DFT results

Crystal & Symmetry & Theory & V/N [Å³ per atom] \\
\hline
Al$_{2}$As$_{2}$InP & Cm, monoclinic & DFT-r2SCAN & 24 \\
MgN$_{2}$Sn & Pna2$_{1}$, orthorhombic & DFT-r2SCAN & 14 \\
CaGa$_{2}$Pt$_{4}$Sr$_{3}$ & C2, monoclinic & MACE-MPA-0 (machine-learned potential) & 24 \\
ZnPd2In & Fm-3m & DFT-PBEsol & 16 \\